DFT results

cerium-doped anatase TiO2 (I41/amd), 6.25% Ti-site substitution, 1.8×10²¹ cm⁻³, periodically repeated neutral dopants, lattice constants fixed at the undoped r2SCAN values, no SOC by LAK on r2SCAN geometries (remark: not checked against measurements) => mean energy of the Ce f level in the conduction band (above the valence band edge) 3.28 eV, bottom of the Ce f level in the conduction band (above the valence band edge) 2.90 eV, top of the Ce f level in the conduction band (above the valence band edge) 3.57 eV, filling of the Ce f level in the conduction band 0.0 %, share on Ce of the Ce f level in the conduction band 80 %